Simulation summary

crystal	symmetry	system	theory	remark	result
thortveitite-type scandium pyrosilicate(110)	-	10.2 Å film	LDA	-	ionization energy 7.39 eV
orthorhombic strontium zirconium oxide(001)	Pnma	8.6 Å film	HSE06@PBE	-	theoretical energy band gap 5.24 eV
1T-HfS2	P-3m1	Cl substituting for S, 1 in 18	r2SCAN+D3(BJ)	-	cell length a 3.618 Å; lattice parameter c 5.905 Å; ⟨dNN⟩ (dopant site, 3-fold coordination) 2.678 Å; relative change in mean atomic volume -0.221 %
VWN2	Imm2	neutral vacant N site, 32-atom cell	PBEsol	-	mean density of states in a window of roughly ±0.4 eV centred on EF 0.438 states/eV per atom
AgP2	P21/c	-	r2SCAN+D4	-	theoretical Eg^dir 0.888 eV
HfSTe	P-6m2	Sb dopant on a S site, 1 in 8	LDA	doubtful: it includes the strain energy of another functional's geometry	substitutional energy 2.24 eV
Nb2CN(10-10)	R-3m	5.4 Å film	LDA	-	mean density of states in a window of roughly ±0.2 eV centred on EF 0.476 states/eV per atom
SnSi2Ge3N8	Pm	-	HSE06@PBE	-	theoretical energy band gap 3.67 eV